Simulation summary

Calculations on an ordered monolayer of the phosphonic acid C11H23O3P (R-PO(OH)2 → RPO3H* + ½ H2, R = undec-10-enyl) on adsorbate-free Mo(110) surface (3.58 molecules per square nanometre, with 1 in the computational cell) with optB88-vdW on rev-vdW-DF2 geometries (remark: this kind of calculation missed its lab check; such changes were mostly too negative; noisy by about 0.05 eV) yield a ΔWF upon coating of -1.58 eV.